Simulation summary

Ru(0001) with a quarter monolayer of atomic oxygen adsorbed at hcp hollows in a (2×2) arrangement, C atom (bonded to 3 H and C) of intact adsorbed MeCHO, surface coverage 0.99 nm⁻² by r2SCAN on r2SCAN+rVV10 geometries (remark: the hole is probably overscreened in this small cell) → Bader charge of C with the core hole (hole charge included) -1.10 e, Bader electrons gained by the adsorbate upon core-hole creation (overestimates the charge transfer) 0.63
*CH2CCHCC → *CHCCHCC + *H on the Al/Rh-terminated RhAl(110) facet by RPBE//rev-vdW-DF2 (remark: not checked against measurements) → reaction energy relative to isolated adsorbed species, without coadsorbate interactions -0.02 eV
an isolated pair of neutral O and Se atoms, lowest electronic state found, classical scattering by the repulsive part of the potential, Se striking O at rest, by laboratory energy by scalar-relativistic r2SCAN (remark: not checked against measurements) → S_n(E = 594 eV) 414 eV Å², S_n(E = 1781 eV) 748 eV Å², S_n(E = 5936 eV) 1170 eV Å², S_n(E = 17808 eV) 1560 eV Å²
O diffusion along the Σ9 (221)[1-10] symmetric tilt grain boundary in fcc Rh by PBEsol (remark: the same calculation in r2SCAN missed its lab check) → relative energy of substitutional O, referenced to the most stable O state there 0.53 eV, relative energy of interstitial O, referenced to the most stable O state there 0.00 eV
C1 Ta2 (space group P-3m1), interstitial Co (Co_i) diffusion by r²SCAN (remark: not checked against measurements) → migration energy in the (001) plane 2.48 eV, upper bound on the migration barrier for three-dimensional diffusion 3.62 eV, highest saddle-point energy along the Co diffusion path relative to bulk Co 6.63 eV
α-PbO2-type TiO2 supercell (12 formula units) containing 1 Ca on the Ti sublattice and 1 oxygen vacancy, most favorable arrangement found, no external stress by PBEsol (remark: the same calculation in r2SCAN+rVV10 missed its lab check; the rutile cell is partly reconstructed; the rutile cell can't hold a distortion that may lower it; the α-PbO2-type cell is partly reconstructed; these methods wrongly put other TiO2 phases below rutile; the α-PbO2-type cell's phonons weren't tested) → energy relative to rutile -45.8 meV per formula unit
amorphous mixed oxide of indium, gallium and zinc in the atomic proportions 4:2:3, Zn atom (bonded to 4 O; to 5 O without the defect; 2.43 Å from the defect) at an O vacancy holding one H (charge +1; as H on metal; the missing O was bonded to 3 In and 1 Zn; nearest metals In at 2.1 Å, In at 2.3 Å, Zn at 2.4 Å, In at 2.7 Å and Zn at 3.1 Å) by LAK on r2SCAN geometries (remark: such values missed their lab check; a learned potential made the glass) → C_Q (e²qQ/h) of ⁶⁷Zn 39.5 MHz
pair of neutral Tc and Au atoms in vacuum, ΔE = E_pair − ΣE_atom, lowest electronic state identified by scalar-relativistic LDA (remark: not checked against measurements) → V(r = 1.5 Å) 23.81 eV, V(r = 1.6 Å) 14.25 eV, V(r = 1.8 Å) 3.579 eV, V(r = 2 Å) -0.853 eV, V(r = 2.2 Å) -2.687 eV